uncovered (111) face of aluminum, O atom (bonded to C and Al, and to Al of the surface) of intact adsorbed AlMe2(OiPr), coverage 0.91 per nm²
functional: RPBE ΔSCF on r²SCAN+rVV10 geometries
remark: its lab check passed, but had no case like this
core-level O 1s binding energy (from the Fermi level, calibrated to one measured line): 532.13 eV

amorphous SiO2 bearing 4.1 OH groups per square nanometer, C atom (in C2H7O3Si; bonded to 3 H and O; one of 2 alike) of the adsorbed product of the step O-Si(OMe)3* + H2O → O-Si(OH)(OMe)2* + MeOH (earlier: Si(OMe)4 binds at O-H and loses OMe as MeOH), coverage 0.69 per nm²
functional: HSE06 ΔSCF on r²SCAN+rVV10 geometries
remark: its lab check passed, but had no case like this; one small patch, and a learned potential made the glass; the surface is metastable, as it has a lower form; the product may have lower forms
core-level C 1s binding energy (from the vacuum level of the adsorbate-free surface, calibrated to one measured line): 292.20 eV

bare CoSi2(111), ending in a Si-Co-Si trilayer, ordered monolayer of the phosphonic acid C4H11O3P (R-PO(OH)2 → RPO3H* + ½ H2, R = butyl), 3.28 molecules per nm², 2 per cell
functional: optB88-vdW on rev-vdW-DF2 geometries
remark: not checked against measurements; a proton has passed between the heads, so the equation gives their average form; includes a rearrangement of the surface
reaction energy per molecule (from the uncoated surface and the gas, negative if favourable): -2.27 eV

substitutional C on the Si site near the interface of SiO2 on the polar faces of 4H-SiC, model 3, 1.6 Å into the 4H-SiC from interface 2, the C face, (000-1), of 4H-SiC against SiO2, at a site bonded to 4 C
functional: HISS
remark: one site in one model; the same calculation in HSE06 missed its lab check
effective correlation energy U (charge +1): -0.15 eV
effective correlation energy U (charge 0): 3.98 eV

beta-Ga2O3 (C2/m), Mg–In complex (MgGa–InGa), charge +1, spin 1, on the Ga site with 6 O at a mean 2.00 Å and the Ga site with 6 O at a mean 2.00 Å, about C1 symmetry, nucleus: Ga with 4 O at 1.81 to 1.91 Å, 3.65 Å from the atom with the most spin
functional: HSE
quadrupole coupling eQVzz/h of ⁶⁹Ga: 32.4 MHz
field-gradient asymmetry η: 0.22
net spin on the atom (in its Voronoi cell): -0.005 electrons
net s spin on the atom (in its PAW sphere): -0.005 electrons
net p spin on the atom (in its PAW sphere): -0.010 electrons
net d spin on the atom (in its PAW sphere): 0.006 electrons

clean InAs (110) facet, reaction N (adatom) + As (top layer) → N (top layer) + As (adatom) (incorporation of an adatom), 1.57 nm² cell
functional: HSE06-D3(BJ)//r²SCAN+rVV10
remark: not checked against measurements; includes a rearrangement of the surface
incorporation energy (negative if favourable): -0.08 eV

SiH2I on Si-terminated tetragonal MoSi2(112) with 8.1 preadsorbed Cl atoms per nm², 1.24 nm² cell
functional: r²SCAN+rVV10//rev-vdW-DF2
remark: the same calculation in rev-vdW-DF2 missed its lab check on clean surfaces; the surface itself rearranges; the layer rearranges into a lower form than its reference; the layer has a lower arrangement that the search missed; may include a further rebuilding of the surface
formation energy (against SiH4(g), HI(g) and H2(g)): -0.30 eV
change in adsorption energy from the clean surface (positive if weaker): 1.53 eV

the reaction SiH3CH3* → SiH2CH3* + H* on Si-terminated PtSi(011) (axes b < a < c) precovered with 6.3 Cl per nm², 1.58 nm² cell
functional: harmonic transition-state theory on RPBE//rev-vdW-DF2
remark: the surface itself rearranges
log10 of the backward rate constant in s⁻¹ (300 °C, per site at unit coverages): 9.1
log10 of the reaction probability per collision from the gas (300 °C, if the layer doesn't block it): -17.1

the gas-phase ligand exchange Co(EtCp)2 + AlH3 → CoH(EtCp) + AlH2(EtCp)
functional: r²SCAN-D4//ωB97X-D3(BJ)
remark: not checked against measurements
reaction enthalpy at 298 K: 116.2 kJ/mol

h-BN, vacancy–Mg complex (VB–MgB), at the measured lattice, charge -2, atom: N with 1 B at 1.46 Å, 1 N at 1.52 Å and 1 Mg at 1.95 Å, 1.0 Å from the defect
functional: r²SCAN ΔSCF
remark: such values missed their lab check
core-level N 1s binding-energy shift (relative to the perfect crystal): -2.04 eV
initial-state part of the N 1s shift (relative to the perfect crystal): -1.53 eV
final-state (screening) part of the N 1s shift (relative to the perfect crystal): -0.51 eV

N2 adsorbed on bare MgO(100), coverage 0.71 per nm², intact
functional: r²SCAN+rVV10
deformation energy of the surface: 0.01 eV
deformation energy of the adsorbate: 0.00 eV
interaction energy of the deformed adsorbate and surface: -0.21 eV
nonlocal dispersion term of the adsorption energy: -0.09 eV
zero-point energy change on adsorption: 0.03 eV
highest harmonic wavenumber of the adsorbate: 2420 cm-1

amorphous InGaZnO4 cooled from the melt at 3 K/ps, O atom (bonded to 2 In, 1 Ga and 1 Zn; 3.48 Å from the defect) at an O vacancy with one H 4.4 Å away (charge +1; as H on metal; the missing O was bonded to 2 Ga and 1 Zn; the metals nearest to the vacant site are Ga at 1.8 Å, Ga at 2.0 Å, Zn at 2.7 Å, Zn at 2.9 Å and Zn at 3.2 Å)
functional: r²SCAN
remark: such values missed their lab check; a learned potential made the glass; the sign means little, as η is near 1
quadrupole coupling C_Q of ¹⁷O: 2.14 MHz
field-gradient asymmetry η: 1

an extra Pt atom in amorphous Ru50Ti50, relaxed from the largest voids, mean over sites
functional: RPBE on r²SCAN geometries
remark: the same calculation in r2SCAN missed its lab check; a learned potential made the glass; single hops understate the barrier to diffusion
barrier of the easiest single hop: 1.03 eV

Fe at the coincidence interface of Mo(110) with O-terminated α-quartz SiO2(0001), substituting on the most open Mo site, one solute atom per 1.19 nm², matched at 17:6 surface cells, rotated by 4.7°, SiO2 strained by -0.9% and -4.3%
functional: r²SCAN
remark: not checked against measurements; an idealized interface, with no sites tried inside the SiO2; the partner has distorted
segregation energy from a substitutional site in bulk Mo (negative if bound): 0.11 eV

4H-SiC (P6_3mc), B–Al complex (BC–AlSi), in its lowest form at each charge
functional: HSE
remark: not checked against measurements
lowest principal value of the elastic dipole (positive if it expands the crystal) (charge 0): 2.7 eV
middle principal value of the elastic dipole (positive if it expands the crystal) (charge 0): 16.0 eV
highest principal value of the elastic dipole (positive if it expands the crystal) (charge 0): 17.0 eV

perovskite cell of 8 BaTiO3 units with co-substitution of 4 Ba by Bi and 4 Ti by Sc, one quasi-random cell, stress-free, space group Cc, pseudocubic axes a ≤ b ≤ c
functional: PBEsol on r²SCAN+rVV10 geometries
remark: not checked against measurements
mean Born effective charge of O along a: -2.88 e
mean Born effective charge of O along b: -2.88 e
mean Born effective charge of O along c: -2.57 e

Si(OH)3-OPO(OH)2 + H2O (H3PO4-assisted) in aqueous solution, Si-O bond cleavage (phosphosilicate glass cluster model), 3 further explicit waters, etchant at 1 mol/L, associative path
functional: ωB97M-V/SMD//B3LYP-D4
remark: this method missed its lab check
electronic energy of the reactant complex relative to the separated reactants: -83.3 kJ/mol

Ru (P63/mmc), randomly placed Ir atoms on Ru sites, 25.0 per 100 lattice sites
functional: GGA-PBEsol
shortest distance from Ir to the nearest Ir: 2.63 Å
shortest distance from Ir to the nearest Ru: 2.61 Å
shortest distance from Ru to the nearest Ru: 2.60 Å

a-InZnO (In:Zn = 1:5), Zn atom (bonded to 3 O and 1 H; to 3 O without the defect; 1.72 Å from the defect) at two interstitial H from a split H2 (charge 0; as one H on metal and a hydroxyl; the metals nearest to either H are Zn at 1.7 Å, Zn at 1.7 Å, Zn at 2.3 Å, Zn at 2.4 Å and Zn at 2.6 Å)
functional: LAK on r²SCAN geometries
remark: such values missed their lab check; a learned potential made the glass
quadrupole coupling C_Q of ⁶⁷Zn: 21.2 MHz

the reaction HfCp2* + H* → Hf(Cp)* + CpH* on Hf/N-terminated HfN(100)
functional: harmonic transition-state theory on r²SCAN+rVV10//rev-vdW-DF2
remark: the same calculation in rev-vdW-DF2 missed its lab check on barriers; only an estimate, as no saddle converged
log10 of the forward rate constant in s⁻¹ (200 °C, per site at unit coverages): -17.7
log10 of the forward rate constant in s⁻¹ (300 °C, per site at unit coverages): -12.2
log10 of the forward rate constant in s⁻¹ (400 °C, per site at unit coverages): -8.4
log10 of the backward rate constant in s⁻¹ (300 °C, per site at unit coverages): -4.6

Si,Ce:Hf0.5Zr0.5O2, orthorhombic Pbcn, 3.12% Si + 3.12% Ce on cation sites, stress-free, one quasi-random Hf15Zr15SiCeO64 cell
functional: r²SCAN+rVV10
mean Bader charge of Si: 3.30 e
mean Bader charge of Hf: 2.73 e
mean Bader charge of Zr: 2.70 e
mean Bader charge of Ce: 2.43 e
mean Bader charge of O: -1.36 e

a-GaZnO (Ga:Zn = 1:2), Zn atom (bonded to 4 O; 3.72 Å from the defect) (the lower in coupling of 2 such) at interstitial H (charge -1; as a hydroxyl; nearest metals Ga at 2.3 Å, Ga at 2.5 Å, Ga at 2.5 Å, Zn at 3.0 Å and Zn at 3.5 Å)
functional: LAK on r²SCAN geometries
remark: such values missed their lab check; a learned potential made the glass; metals trap two of the electrons, and in HSE06 such forms are almost never as stable as charge +1
quadrupole coupling C_Q of ⁶⁷Zn: -10.7 MHz

amorphous Ga-Zn oxide (Ga:Zn = 2:1), Ga atom (with a share of the trapped electrons; neighbours O at 1.83, 1.97 and 2.00 Å; nearest metal Ga at 2.46 Å; 2.41 Å from the defect) at interstitial H (charge -1; as a hydroxyl; nearest metals Zn at 2.4 Å, Ga at 2.4 Å, Ga at 2.4 Å, Zn at 2.5 Å and Ga at 2.6 Å)
functional: HSE06 ΔSCF on r²SCAN geometries
remark: not checked against measurements; a learned potential made the glass; metals trap two of the electrons; includes a lasting rearrangement of the glass; without the cell's charged background, about 0.2 eV higher per unit of positive charge
core-level Ga 2p binding-energy shift (relative to its element's mean in the defect-free film): -0.43 eV

Au interfacial diffusion along the coincidence boundary between Cu(111) and 3C-SiC(111) terminated by Si, matched at 13:9 surface cells, rotated by 13.9°, SiC strained by -1.4% and -1.4%
functional: GGA-PBEsol
remark: the same calculation in r2SCAN missed its lab check; an idealized interface
migration barrier of the pair of substitutional Au and a vacancy on Cu sites (along [-101]): 0.91 eV
migration barrier of the pair of substitutional Au and a vacancy on Cu sites (along [1-21]): 0.91 eV

gas-phase dissociation Mo(NCMe)2 → Mo(NCMe) + MeCN, NCMe: acetonitrile
functional: CCSD(T)//ωB97X-D3(BJ)
remark: not checked against measurements
bond dissociation energy at 0 K: 1.84 eV

CH3CH(CH2)OH adsorbed on Pt(111)
functional: rev-vdW-DF2
shortest bond from adsorbate C to surface Pt: 2.08 Å
shortest bond from adsorbate O to surface Pt: 2.27 Å
C-C bond length within the adsorbate: 1.52 Å
C-O bond length within the adsorbate: 1.47 Å

Fe interstitial in a-Si3N4, mean over cells' lowest sites
functional: r²SCAN+rVV10 on r²SCAN geometries
remark: not checked against measurements; a learned potential made the glass; the guest binds to a flaw of the glass in some cells; charge or spin leaves the guest in some cells; inside a band
transition level above valence band (+3/+2): -0.38 eV

gas-phase abstraction MoH2(EtCp)2 + CH3 → MoH(EtCp)2 + CH4
functional: PBE0-D3(BJ)//ωB97X-D3(BJ)
remark: the same calculation in ωB97M-V missed its lab check on activation energies
activation enthalpy at 298 K (from separated reactants, doublet path): -2.6 kJ/mol

AlN (F-43m), in shear on (111) along [11-2], other stresses relaxed
functional: r²SCAN
strain energy (at 1.4% shear strain): 0.6 meV/atom
strain energy (at 3.5% shear strain): 3.5 meV/atom
strain energy (at 7% shear strain): 13.2 meV/atom
strain energy (at 10.5% shear strain): 27.8 meV/atom
strain energy (at 14% shear strain): 46.4 meV/atom
strain energy (at 17.5% shear strain): 68.0 meV/atom

hydroxylated cubic bixbyite Y2O3(111) with 3.1 bridging OH groups per nm², reaction O-H* + Si2Cl6 → O-Si(SiCl3)Cl2* + HCl (first ligand exchange; SiCl3 = trichlorosilyl), 1.94 nm² cell
functional: HSE06-D3(BJ)//r²SCAN+rVV10
remark: not checked against measurements; other bonds change too
reaction energy (from the separated reactants to the separated products): -2.48 eV
reaction energy (from the separated reactants to the adsorbed products, before desorption): -2.86 eV
desorption energy of the gaseous product: 0.39 eV

ordered Hf0.5Zr0.5O2 (Pc), W–C complex (WHf–CO), polar orthorhombic phase, Hf and Zr in alternate (001) planes, charge -1, spin 1/2, on the O site with 1 Hf and 2 Zr at a mean 2.11 Å, about C1 symmetry, nucleus: Zr with 6 O at 2.05 to 2.25 Å and 1 C at 2.22 Å, 3.17 Å from the atom with the most spin
functional: r²SCAN on HSE06 geometries
remark: not checked against measurements
quadrupole coupling eQVzz/h of ⁹¹Zr: 30.9 MHz

the reaction HI* + O* → OH* + I* on Cu(111)
functional: harmonic transition-state theory on r²SCAN+rVV10//rev-vdW-DF2
remark: the same calculation in rev-vdW-DF2 missed its lab check on barriers; probably too high; no saddle, as the path falls straight to the products
log10 of the forward rate constant in s⁻¹ (200 °C, per site at unit coverages): 13.0
log10 of the forward rate constant in s⁻¹ (300 °C, per site at unit coverages): 13.1
log10 of the forward rate constant in s⁻¹ (400 °C, per site at unit coverages): 13.1